ωB97X-D3(BJ) gives gaseous Mo(CH3S)Cl3 an electric dipole magnitude of 2.83 D.
optB86b-vdW on r²SCAN geometries predicts that vacancy-mediated Au diffusion in TaTiN2 [I41/amd] (ordered-alloy cell, substitutional defect at N as a complex with a N monovacancy) (remark: not checked against measurements) has an impurity–vacancy binding energy (positive if attractive) of 0.59 eV.
PBEsol on HSE06 geometries gives the Zr_Si-F_i complex in α-quartz SiO2 [P3221] (charge 0, spin 1/2, about C1 symmetry, nucleus: Si with 4 O at 1.60 to 1.62 Å, 4.58 Å from the atom with the most spin) a spin density integrated over the atom's Voronoi cell of 0.000 electrons.
RPBE on rescaled r²SCAN geometries gives a freestanding 0.46-nm-thick (10-10)-oriented thin film of IrAl3 [P63/mmc] (conduction along [1-210] at 300 K, 4 layers of atoms, each face ending in aluminum) (remark: not checked against measurements; partly reconstructed from the ideal cut) a ballistic conductance per unit width at E − EF = -0.2 eV of 3.89 G₀/nm, a ballistic conductance per unit width at E − EF = -0.1 eV of 3.60 G₀/nm, a ballistic conductance per unit width at E − EF = +0.1 eV of 3.46 G₀/nm and a ballistic conductance per unit width at E − EF = +0.2 eV of 3.16 G₀/nm.
RPBE//rev-vdW-DF2 gives the reaction HI* → H* + I* on Ir(111) precovered with 2.9 PF3 per nm² (1.03 nm² cell) (remark: any barrier to entering the layer is left out; the saddle is mainly another motion than the bond's breaking) an ETS relative to the gas-phase reactant of 0.12 eV.
harmonic transition-state theory on rev-vdW-DF2 predicts that the reaction cyclo[C(CH3)N(CH3)SiHN(CH3)]* → cyclo[C(CH3)N(CH3)SiN(CH3)]* + H* on Ni/Si-terminated NiSi(010) (axes b < a < c) (remark: this method missed its lab check on barriers) has a lg(k_fwd/s⁻¹) at 200 °C of 4.8, a lg(k_fwd/s⁻¹) at 300 °C of 6.2, a lg(k_fwd/s⁻¹) at 400 °C of 7.3 and a log10(k_rev/s⁻¹) at 300 °C, per site at unit coverages of 6.9.
r²SCAN molecular dynamics gives the recoil ejection of GeF2 from the surface of clean Ge(100)-p(2×2) (buckled dimers) + 6.3 HF/nm² (3.928 eV center-of-mass recoil of GeF2 along the outward normal, with its Ge atom 3.38 Å below the highest atom and 2 Ge-Ge bonds to the substrate, cell area 1.28 nm², T = 0 K, one trajectory) a sum of the sphere-projected local magnetic moments on the GeF2 at 20.8 fs of 0.00 μ_B, a sum of the sphere-projected local magnetic moments on the GeF2 at 43.3 fs of 0.00 μ_B, a sum of the sphere-projected local magnetic moments on the GeF2 at 76.3 fs of 0.00 μ_B, a sum of the sphere-projected local magnetic moments on the GeF2 at 142.3 fs of 0.00 μ_B, a sum of the sphere-projected local magnetic moments on the GeF2 at 239.8 fs of 0.00 μ_B and a sum of the sphere-projected local magnetic moments on the GeF2 at 314.8 fs of 0.00 μ_B.
DFT-r2SCAN gives Ru_i in amorphous WO3 (charge state +1, EF at midgap, averaged over the lowest-energy site of each cell) (remark: not checked against measurements; a learned potential made the glass; the glass settled further in some cells; charge or spin leaves the guest in some cells) a solution energy with bulk ruthenium as the reference state of 0.07 eV and an E_sol vs. isolated Ru atom of -6.20 eV.
DFT-HSE06 gives diffusion of the Cd_Ca-Va_Ca complex in fluorite CaF2 (path: the lowest for long-range travel, charge -2) (remark: not checked against measurements) a migration energy ΔEm of 2.01 eV.
B3LYP-D4/C-PCM predicts that germanium–germanium bond cleavage of GeH(GeH3)(OH)–GeH3 by HF with H3O⁺ in water, modelling germanium (associative reaction path, 1 M etchant as a preformed complex, 3 added explicit waters) (remark: this method missed its lab check; ωB97M-V's barriers for Ge and SiGe are far above those from measured etch rates) has a free energy difference at 25 °C between the two points that fix the ωB97M-V barrier (upper minus lower) of 149.8 kJ/mol.
RPBE on rescaled r²SCAN geometries gives the Ti-C pair (Ti on Rh's site and interstitial C) in Rh [Fm-3m] (108-site supercell, 4.27 Å apart, sharing 1 host neighbour, C beside 6 Rh) (remark: not checked against measurements) a binding energy Eb (positive values indicate an attractive interaction) of 0.047 eV.
PBEsol on HSE06 geometries predicts that C on Al's site next to a vacancy of Al in α-Al2O3 [R-3c] (charge +3, spin 5/2, about C1 symmetry, nucleus: O with 3 Al at 1.86 to 1.94 Å, 8.9 Å from the atom with the most spin, mean of 2 alike) has an isotropic part of the ¹⁷O hyperfine tensor of -4.89 MHz, an anisotropic ¹⁷O hyperfine coupling constant b (A∥ = a + 2b) of -17.5 MHz, a quadrupolar coupling constant χ of oxygen-17 of -8.38 MHz and a spin density integrated over the atom's Voronoi cell of 0.578 electrons.